DFT results

formula  system  functional  remark  energy barrier for interstitial hydrogen migration parallel to [-101] [eV]  energy barrier for interstitial hydrogen migration parallel to [1-21] [eV]
interphase-boundary diffusion of H along coincidence-matched Cu(111)/O-terminated α-quartz SiO2(0001)  matched at 4:1 surface cells, rotated by 0°, SiO2 strained by 2.8% and 2.8%  RPBE  the same calculation in r2SCAN missed its lab check; an idealized interface  1.13  1.15